Computed values

Ta2NbIr (Fm-3m) by r2SCAN => formation energy per atom -0.4 eV per atom
TiTaW2 (P-3m1) by RPBE (remark: doubtful: it includes the strain energy of another functional's geometry) => formation energy per atom 0.0 eV per atom
CsCl-type CsH by PBE => formation energy per atom -0.1 eV per atom; vs experiment: CsH (Fm-3m): formation enthalpy -13 kcal/mol
HfMoCN (No. 156) by MACE-MPA-0 (machine-learned potential) => formation energy per atom -0.6 eV per atom